| crystal | space group | case | functional | result |
|---|---|---|---|---|
| tetragonal Mg$_{2}$BaAs$_{2}$ | I4/mmm | (100) surface plane, 4.3 Å thick film | HISS+SOC | calculated minimum direct band gap 1.929 eV |
| hexagonal CuMgP | P6$_{3}$mc | (11-20) surface plane, 3.9 Å thick film | DFT (r2SCAN) | CBM depth below vacuum 3.70 eV |